amorphous HfO2 with 6.7 OH per nm², reaction [C2H5O]* + Hf(MeCp)2Me(OMe) → Me* + [C2H5O]Hf(MeCp)2(OMe) (Hf(MeCp)2Me(OMe) = methoxo(methyl)bis(methylcyclopentadienyl)hafnium) at a full inhibitor layer of ethanol (bound by EtOH + OH* → C2H5O* + H2O; 5.9 per nm²), 1.19 nm² cell, gas at 10 Pa by transition-state theory on r2SCAN+rVV10 (remark: not checked against measurements; a higher saddle may lie on the way; one patch of a glass that a learned potential made; with estimated vibrations) -> log10(net TOF / s⁻¹) at 150 °C, without competing reactions -37.6, log10(net TOF / s⁻¹) at 250 °C, without competing reactions -31.2, log10(net TOF / s⁻¹) at 350 °C, without competing reactions -26.8